DFT results

gaseous RuCp(SiH3)(CO)2⁺, doublet, cation of: dicarbonyl(cyclopentadienyl)(silyl)ruthenium
functional: ωB97X-D3(BJ)
C-Ru-Si bond angle: 80 degrees
∠Cp–Ru–Si: 108 degrees